First-principles data

- orthorhombic Co2HfTa3 [Fmm2]: r2SCAN meta-GGA elastic shear modulus 60.3 GPa, E-modulus 165 GPa, Poisson's coefficient ν 0.37, ρ_calc 14.7 g/cm^3, inverse volume compressibility 210 GPa, elastic anisotropy (universal index) 0.54
- Sc2CoGa2 [C2/m]: r2SCAN meta-GGA elastic shear modulus 41.3 GPa, E-modulus 108 GPa, Poisson's coefficient ν 0.31, ρ_calc 5.51 g/cm^3, inverse volume compressibility 91.9 GPa, elastic anisotropy (universal index) 2.4